Computed values

Formula, Space group, Functional, Difference 1/ε∞ − 1/ε0 behind the cooling
Li₂ZnSe₂, R3m, DFT (r2SCAN), 0.0805
Zn₂InAsSe₂, P3m1, r²SCAN+rVV10, 0.0360
Li₂CdSe₂, R3m, r²SCAN+rVV10, 0.0820